{"compound": "orthorhombic La4RhAg3", "space_group": "No. 25", "system": "under biaxial strain of -2.25% in the (100) plane", "method": "r2SCAN", "unit-cell parameter a [Å]": 4.204, "b-axis lattice constant [Å]": 4.785, "c [Å]": 10.82, "volumetric mass density [g/cm^3]": 7.495, "average nearest-neighbor distance [Å]": 2.912, "first-shell La bond distance (max.) [Å]": 3.316}
{"compound": "HfTi3Si2C6", "space_group": "P3m1", "system": "+1.6% uniaxial strain along [11-20]", "method": "MACE-MPA-0 (machine-learned potential)", "strain-induced change in total energy [meV per atom]": 1.377, "uniaxial stress σ (positive in tension) [GPa]": 2.182}